Computed values

Compound & Symmetry & System & Theory & Remark & Substitution energy [eV] \\
\hline
Sr$_2$CuO$_2$Cl$_2$ & I4/mmm & I atom occupying a Cl lattice site, substitution level 1/10 & BEEF-vdW & doubtful: it includes the strain energy of another functional's geometry & 1.43 \\
PdAl & P2$_1$3 & As atom occupying a Pd lattice site, substitution level 1/16 & rVV10 & doubtful: it includes the strain energy of another functional's geometry & 2.59 \\
Y2Pt3NiGe4 & C222 & Al substituting for Ge (site 2 of 3), 1 in 12 & BLYP & doubtful: it includes the strain energy of another functional's geometry & -1.46 \\
TiSnSe$_4$ & P-1 & In atom occupying a Sn lattice site, substitution level 1/4 & TM & doubtful: it includes the strain energy of another functional's geometry & 0.38 \\
NiAs-type TiSe & P6$_3$/mmc & vanadium atom occupying a Ti lattice site, substitution level 1/18 & PET-MAD-S 1.6 (machine-learned potential) & - & 1.35 \\
hexagonal TaB$_2$ & - & Ca atom occupying a Ta lattice site, substitution level 1/24 & r2SCAN meta-GGA & - & 0.35 \\
Mg$_3$RuPd$_2$Sn$_3$ & P-62m & Bi atom occupying a Sn lattice site, substitution level 1/9 & PET-MAD-S 1.6 (machine-learned potential) & - & 0.60 \\
AgIBr2 & C2/m & Cd substituting for Ag, 1 in 8 & MACE-MPA-0+D3(BJ) (machine-learned potential) & - & -1.15 \\